First-principles data

Calculations on a surface Ti atom (bonded to 5 N, and to O of the adsorbate; 0.1 Å above the adsorbate-free surface's top heavy atom; one of 2 alike) beside intact adsorbed O2 on bare TiN(100) surface (adsorbate coverage of 0.86 per nm²) with RPBE ΔSCF on r²SCAN+rVV10 geometries (remark: its lab check passed, but had no case like this; its calibration, in a metal, may not carry over) yield a binding energy of the Ti 2p3/2 photoemission line (zero at the Fermi level, calibrated using one measured line) of 455.23 eV.